First-principles data

| compound | case | theory | remark | result |
|---|---|---|---|---|
| Cu2O(100) with 5.6 bridging OH per nm² (a model of copper's native oxide) | reaction Ru(tmm)(CO)3 → Ru(tmm)(CO)2* + CO (Ru(tmm)(CO)3 = tricarbonyl(trimethylenemethane)ruthenium) at a full inhibitor layer of acetic acid (bound by AcOH + OH* → C2H3O2* + H2O; 5.6 per nm²), less one molecule per cell,, 1.43 nm² cell, gas at 10 Pa | transition-state theory on optB88-vdW//r²SCAN+rVV10 | not checked against measurements; with estimated vibrations | lg(r_net / s⁻¹) per site, competing pathways excluded, T = 150 °C -21.3; lg(r_net / s⁻¹) per site, competing pathways excluded, T = 250 °C -17.5; lg(r_net / s⁻¹) per site, competing pathways excluded, T = 350 °C -14.8 |
| bare Mo(110) | reaction Mo(CO)6 → Mo(CO)5* + CO* at a full inhibitor layer of hexafluoroacetylacetone (enol) (bound by Hhfac → C5HO2F6* + ½ H2; 2.6 per nm²), less one molecule per cell,, 1.54 nm² cell, gas at 10 Pa | transition-state theory on r²SCAN+rVV10 | not checked against measurements; from a constrained structure, not a true saddle; the top may be a constrained point on the way into the layer; with estimated vibrations | lg(r_net / s⁻¹) per site, competing pathways excluded, T = 150 °C 4.2; lg(r_net / s⁻¹) per site, competing pathways excluded, T = 250 °C 4.1; lg(r_net / s⁻¹) per site, competing pathways excluded, T = 350 °C 3.8 |
| amorphous HfO2 with 6.7 OH/nm² | reaction [C4H10O3P]H* + HfCp(NMe2)3 → [C4H10O3P]Hf(C5H5)(NMe2)2* + HNMe2 (HfCp(NMe2)3 = (cyclopentadienyl)tris(dimethylamido)hafnium) at a full inhibitor layer of butylphosphonic acid (bound by BuPO3H2 + OH* → PC4H10O3* + H2O; 3.3 per nm²), at a gas pressure of 10 Pa, in a 1.19 nm² simulation cell | transition-state theory on rev-vdW-DF2//r²SCAN+rVV10 | not checked against measurements; from a constrained structure, not a true saddle; one patch of a glass that a learned potential made; the top may be a constrained point on the way into the layer; with estimated vibrations | lg(r_net / s⁻¹) per site, competing pathways excluded, T = 150 °C -2.9; lg(r_net / s⁻¹) per site, competing pathways excluded, T = 250 °C -3.7; lg(r_net / s⁻¹) per site, competing pathways excluded, T = 350 °C -4.2 |
| alpha-cristobalite SiO2(101) with 4.9 surface hydroxyls per nm² present as single silanols | reaction O-H* + HfCl4 → O-HfCl3* + HCl, at a gas pressure of 10 Pa, in a 1.63 nm² simulation cell | transition-state theory on optB88-vdW//r²SCAN+rVV10 | r2SCAN+rVV10 missed its lab check on sticking probabilities; a higher saddle may lie on the way | lg(r_net / s⁻¹) per site, competing pathways excluded, T = 150 °C 4.2; lg(r_net / s⁻¹) per site, competing pathways excluded, T = 250 °C 4.1; lg(r_net / s⁻¹) per site, competing pathways excluded, T = 350 °C 4.1; lg(r_net / s⁻¹) per site, competing pathways excluded, T = 450 °C 4.0 |